Computed values

Calculations on LiLa2NbO6 [P21/c] (-1% biaxial strain in the (001) plane) with mTASK yield a theoretical direct band gap of 4.780 eV.